crystal; system; theory; remark; core-level V 2p3/2 binding-energy shift (relative to V bonded to 4 O in gaseous VO(OiPr)3) [eV]; initial-state part of the V 2p3/2 shift (relative to V bonded to 4 O in gaseous VO(OiPr)3) [eV]; final-state (screening) part of the V 2p3/2 shift (relative to V bonded to 4 O in gaseous VO(OiPr)3) [eV]
(101)-oriented α-cristobalite SiO2 with a single-silanol surface concentration of 4.9 × 10¹⁴ cm⁻²; "V atom (in C6H13O3V; bonded to 3 O, and to 2 O of the surface) of the adsorbed product of the step O-VO(OiPr)2* + H → O-VO(OiPr)(OCMe2)* + H2 (earlier: VO(OiPr)3 binds at O-H and loses OiPr as iPrOH), adsorbate coverage of 0.61 per nm²"; r2SCAN ΔSCF on r2SCAN+rVV10 geometries; "not checked against measurements; the product may have lower forms; about the mean of a spin-split line; less sure for a transition metal in a compound"; -1.09; -1.02; -0.07